Computed values

baddeleyite-type HfO<sub>2</sub>, V<sub>O</sub>-Ba<sub>Hf</sub> associate, charge +1, spin 1/2, on the O site with 3 Hf at a mean 2.08 Å, about C1 symmetry, nucleus: Hf with 7 O at 2.01 to 2.27 Å, 4.07 Å from the atom with the most spin by r2SCAN on HSE06 geometries (remark: this charge is never the stable one) -> ∫(ρ↑ − ρ↓) dV over the atom's Voronoi cell 0.001 electrons
m-ZrO<sub>2</sub>, Ru<sub>Zr</sub> defect, charge -3, spin 1/2, about C1 symmetry, nucleus: Zr with 7 O at 2.12 to 2.30 Å and 1 Ru at 2.68 Å, 2.68 Å from the atom with the most spin by r2SCAN on HSE06 geometries (remark: this charge is never the stable one) -> ∫(ρ↑ − ρ↓) dV over the atom's Voronoi cell -0.026 electrons
HfZrO<sub>4</sub> (Pc), La<sub>Zr</sub>-F<sub>O</sub> associate, polar orthorhombic phase, Hf and Zr in alternate (001) planes, charge +1, spin 1/2, on the O site with 2 Hf and 1 Zr at a mean 2.11 Å, about C1 symmetry, nucleus: Hf with 7 O at 2.01 to 2.33 Å, 2.09 Å from the atom with the most spin by DD-PBE0 on HSE06 geometries (remark: a lower, rearranged state exists) -> ∫(ρ↑ − ρ↓) dV over the atom's Voronoi cell -0.011 electrons
cubic Y<sub>2</sub>O<sub>3</sub> (Ia-3), V<sub>Y</sub>-Hf<sub>Y</sub> associate, charge -1, spin 1/2, on the Y site with 6 O at a mean 2.28 Å and the Y site with 6 O at a mean 2.28 Å, about C1 symmetry, nucleus: Y with 6 O at 2.11 to 2.40 Å, 2.4 Å from the atom with the most spin by PBEsol on HSE06 geometries (remark: this charge is never the stable one) -> ∫(ρ↑ − ρ↓) dV over the atom's Voronoi cell -0.006 electrons
A-La<sub>2</sub>O<sub>3</sub>, H<sub>i</sub>-N<sub>O</sub> associate, charge +1, spin 1/2, on the O site with 6 La at a mean 2.73 Å, about C1 symmetry, nucleus: La with 6 O at 2.27 to 2.69 Å, 1 H at 2.52 Å and 1 N at 2.92 Å, 2.92 Å from the atom with the most spin by hybrid DFT (HSE06) (remark: this charge is never the stable one) -> ∫(ρ↑ − ρ↓) dV over the atom's Voronoi cell 0.010 electrons, s-orbital spin population in the atom's PAW sphere 0.001 electrons, atomic p spin population ρ<sub>p</sub> (PAW sphere) 0.007 electrons, atomic d spin population ρ<sub>d</sub> (PAW sphere) -0.001 electrons, f-electron spin density integrated over the atomic PAW sphere 0.001 electrons
wurtzite AlN (P63mc), B on Al's site next to Sc on Al's site, charge -1, spin 1/2, about C1 symmetry, nucleus: Sc with 5 N at 2.08 to 2.86 Å, part of the defect and with the most spin by r2SCAN on HSE06 geometries -> ∫(ρ↑ − ρ↓) dV over the atom's Voronoi cell 0.326 electrons
zircon-type HfSiO<sub>4</sub>, Si<sub>Hf</sub>-B<sub>Si</sub> associate, charge 0, spin 1/2, about C1 symmetry, nucleus: Hf with 8 O at 2.00 to 2.49 Å, 2.49 Å from the atom with the most spin by DD-PBE0 on HSE06 geometries (remark: a lower, rearranged state exists) -> ∫(ρ↑ − ρ↓) dV over the atom's Voronoi cell -0.010 electrons
GaP, Sb<sub>Ga</sub> defect, charge -1, spin 1/2, about C3v symmetry, nucleus: P with 3 Ga at 2.32 to 2.35 Å and 1 Sb at 2.59 Å, 2.59 Å from the atom with the most spin, mean of 3 alike by r2SCAN on HSE06 geometries -> ∫(ρ↑ − ρ↓) dV over the atom's Voronoi cell 0.057 electrons